According to HSE06 on r2SCAN geometries, an In atom (bonded to 5 O at 2.11 to 2.21 Å) in amorphous InGaZnO₄ (sample 2, generated by quenching, no defect introduced) (remark: such values missed their lab check, which had only other elements; a learned potential made the glass) has a ¹¹⁵In nuclear quadrupole coupling constant (C_Q) of 281 MHz.